{"formula": "α-cristobalite SiO2(101) with 4.9 single silanols per nm²", "case": "O atom (in C4H10AlO4; bonded to H and O; accepting an H bond from O, donating an H bond to O) of the adsorbed product of the step O-AlMe(OiPr)* + O3 → O-Al(OiPr)(CH2-OOOH)* (earlier: AlMe2(OiPr) monomer binds at O-H and loses Me as CH4), coverage 0.61 per nm²", "xc": "PBEsol ΔSCF on r2SCAN+rVV10 geometries", "remark": "its lab check passed, but had no case like this; the product may have lower forms; less sure, as electrons probably drifted into a level that the hole pulls down", "O 1s BE (vs. E_vac of the adsorbate-free surface, one-point calibration to experiment) [eV]": 539.26, "ΔE_B(O 1s) relative to the substrate line [eV]": 1.32}